Within vdW-DF-cx, a (100) slab of Pt5Ag6 (~9 Å thick ({211} of the parent cubic lattice), outermost Pt replaced by Au) is found to have an electronic DOS in a window of about ±0.2 eV centered on the Fermi energy of 0.416 states/eV per atom.

GeSi2O6 [C2/c, No. 15] was studied in OFR2, where its calculated largest spacing between adjacent energy levels near the Fermi level equals 4.733 eV and its calculated gap between the highest occupied and lowest unoccupied levels equals 4.733 eV.

Within DFT (r2SCAN), the (001) surface of CaRuGa2 [Pnma] (8.8 Å film) is found to have an electronic DOS in a window of about ±0.2 eV centered on the Fermi energy of 0.550 states/eV per atom.

Within hybrid DFT (HSE06), Hf3Al2 (100) [P4_2/mnm, No. 136] (t_film = 11.2 Å) (remark: doubtful: it includes the strain energy of another functional's geometry) is found to have a surface energy σ of 2.1 J/m².

Within hybrid DFT (HSE06), the (11-20) surface of NiAg2Al5 [R3m] (7.1 Å film) (remark: doubtful: it includes the strain energy of another functional's geometry) is found to have a surface energy σ of 1.0 J/m².

Within hybrid DFT (HSE06), KTaO3 [Cmmm, No. 65] is found to have a calculated largest spacing between adjacent energy levels near the Fermi level of 3.586 eV and a calculated gap between the highest occupied and lowest unoccupied levels of 3.586 eV. When KTaO3 (cubic perovskite, Pm-3m) is measured, the band gap is 3.65 eV (77 K, second of two analyses of same data, Faraday effect).

Within optB88-vdW, nitrogen at the carbon position (NC) in LuB2C [Pbam, No. 55] (substituted fraction x = 1/8) is found to have an electronic DOS in a window of about ±0.4 eV centered on the Fermi energy of 0.191 states/eV per atom.

Within mBEEF, AgCu3 [R-3m, No. 166] is found to have an electronic DOS in a window of about ±0.4 eV centered on the Fermi energy of 0.280 states/eV per atom.